Q: What does DD-PBE0 give for missing oxygen atom in amorphous In-W-Zn oxide with In, W and Zn in the atomic ratio 3:1:2 (remark: a learned potential made the glass; not checked against measurements; single trapped electrons weren't searched, and may be lower in hybrids; some of its traps are shallow in r2SCAN, and may ionise in a larger cell; at some sites another trap is over 1 eV lower)?
A: The standard deviation of the (+2/0) charge transition level over sites is 0.37 eV and the site-to-site standard deviation of the +2/0 thermodynamic transition level, allowing any energy-lowering hop in each charge state is 0.27 eV.

Q: What does HSE06 give for an O vacancy occupied by a single H atom in amorphous In-Al-Zn-O (In:Al:Zn = 3:1:2) (remark: a learned potential made the glass; not checked against measurements; the RPA puts such levels lower in energy; some of its traps are shallow in r2SCAN, and may ionise in a larger cell; at some sites another trap is over 1 eV lower)?
A: The standard deviation of the (+1/-1) charge transition level over sites is 0.16 eV and the site-to-site standard deviation of the +1/-1 thermodynamic transition level, allowing any energy-lowering hop in each charge state is 0.23 eV.

Task: estimate the HSE06 (relaxed in HSE06) result for an O vacancy holding one H in amorphous In-Sn oxide (In:Sn = 1:1) (remark: a learned potential made the glass; not checked against measurements; the RPA puts such levels lower in energy; some of its traps are shallow in r2SCAN, and may ionise in a larger cell; leaves out sites that trap nothing; at some sites another trap is over 1 eV lower).
Answer: standard deviation of the (+1/-1) charge transition level over sites 0.47 eV

Task: estimate the DD-PBE0 result for amorphous indium tin zinc oxide (In:Sn:Zn = 1:1:1 in atomic ratio) with interstitial hydrogen (remark: a learned potential made the glass; not checked against measurements).
Answer: standard deviation over sites of the (+1/-1) transition level (only hydride configurations counted for charge -1) 0.25 eV

Task: estimate the DD-PBE0 result for H_i defect in amorphous In-Sc oxide, cation ratio In:Sc = 5:1 (remark: a learned potential made the glass; not checked against measurements).
Answer: standard deviation over sites of the (+1/-1) transition level (only hydride configurations counted for charge -1) 0.17 eV